Crystal	System	Functional	Remark	Result
non-crystalline Al2O3 with 7.2 surface OH groups per square nanometer	tetrakis(dimethylamido)hafnium adsorbed on a full inhibitor layer of acetylacetone (enol) (bound by Hacac + OH* → C5H7O2* + H2O; 3.6 per nm²), less one molecule per cell,, 1.11 nm² cell	transition-state theory on HSE06-D3(BJ)//r2SCAN+rVV10	not checked against measurements; one patch of a glass that a learned potential made; the slab has a lower form; with estimated vibrations	Arrhenius desorption activation energy of the intact molecule at 250 °C 0.67 eV; log10(k_des/s⁻¹) for molecular desorption at 150 °C 11.1; log10(k_des/s⁻¹) for molecular desorption at 250 °C 12.6
bare Ru(0001)	bis(ethylcyclopentadienyl)ruthenium adsorbed on a full inhibitor layer of methoxytrimethylsilane (bound by SiMe3(OMe) → SiC4H11O* + ½ H2; 2.5 per nm²), less one molecule per cell,, 1.57 nm² cell	transition-state theory on rev-vdW-DF2//r2SCAN+rVV10	not checked against measurements; with estimated vibrations	Arrhenius desorption activation energy of the intact molecule at 250 °C 0.67 eV; log10(k_des/s⁻¹) for molecular desorption at 150 °C 10.2; log10(k_des/s⁻¹) for molecular desorption at 250 °C 11.7; log10(k_des/s⁻¹) for molecular desorption at 350 °C 12.8
non-crystalline SiO2 with 4.1 surface OH groups per square nanometer	RuO4 adsorbed on a full inhibitor layer of 1,2,4-triazole (bound by triazole + OH* → C2H2N3* + H2O; 3.4 per nm²), less one molecule per cell,, 1.45 nm² cell	transition-state theory on rev-vdW-DF2//r2SCAN+rVV10	not checked against measurements; one patch of a glass that a learned potential made; the slab has a lower form; with estimated vibrations	Arrhenius desorption activation energy of the intact molecule at 250 °C 0.28 eV; log10(k_des/s⁻¹) for molecular desorption at 150 °C 12.0; log10(k_des/s⁻¹) for molecular desorption at 250 °C 12.7; log10(k_des/s⁻¹) for molecular desorption at 350 °C 13.1
non-crystalline HfO2 with 6.7 surface OH groups per square nanometer	(cyclopentadienyl)tris(dimethylamido)hafnium adsorbed on a full inhibitor layer of HCOOH (bound by HCOOH + OH* → CHO2* + H2O; 6.7 per nm²), less one molecule per cell,, 1.19 nm² cell	transition-state theory on rev-vdW-DF2//r2SCAN+rVV10	not checked against measurements; one patch of a glass that a learned potential made; with estimated vibrations	Arrhenius desorption activation energy of the intact molecule at 250 °C 0.73 eV; log10(k_des/s⁻¹) for molecular desorption at 150 °C 10.4; log10(k_des/s⁻¹) for molecular desorption at 250 °C 12.1
(0001) surface of β-Si3N4 with 6.0 OH and 6.0 NH groups per square nanometre	bis(acetylacetonato)dicarbonylruthenium adsorbed, 1.50 nm² cell	transition-state theory on ωB97M-V//r2SCAN+rVV10	not checked against measurements; the slab has a lower form	Arrhenius desorption activation energy of the intact molecule at 250 °C 0.87 eV; log10(k_des/s⁻¹) for molecular desorption at 150 °C 9.2; log10(k_des/s⁻¹) for molecular desorption at 250 °C 11.2; log10(k_des/s⁻¹) for molecular desorption at 350 °C 12.6
clean (110) surface of tungsten	pentakis(dimethylamido)tantalum adsorbed on a full inhibitor layer of butanethiol (bound by BuSH → C4H9* + S* + ½ H2; 2.7 per nm²), 1.48 nm² cell	transition-state theory on optB88-vdW//r2SCAN+rVV10	not checked against measurements; with estimated vibrations	Arrhenius desorption activation energy of the intact molecule at 250 °C 1.05 eV; log10(k_des/s⁻¹) for molecular desorption at 150 °C 7.1; log10(k_des/s⁻¹) for molecular desorption at 250 °C 9.5; log10(k_des/s⁻¹) for molecular desorption at 350 °C 11.1
clean (110) surface of molybdenum	bis(cyclopentadienyl)ruthenium adsorbed, 1.12 nm² cell	transition-state theory on r2SCAN+rVV10	crowded by its periodic images; the adsorbed molecule has a nearly broken bond	Arrhenius desorption activation energy of the intact molecule at 250 °C 4.00 eV; log10(ν_des / s⁻¹) for desorption of the intact molecule at 250 °C 17.2; log10(k_des/s⁻¹) for molecular desorption at 150 °C -30.5; log10(k_des/s⁻¹) for molecular desorption at 250 °C -21.3; log10(k_des/s⁻¹) for molecular desorption at 350 °C -15.1; log10(k_des/s⁻¹) for molecular desorption at 450 °C -10.7